DFT results

gas-phase electron-impact dissociative ionization e + CoF4 → CoF3⁺ + F + 2e | ωB97M-V//ωB97X-D3(BJ) (remark: not checked against measurements; a ground state's spin is unsure) | thermochemical threshold energy at 0 K 14.84 eV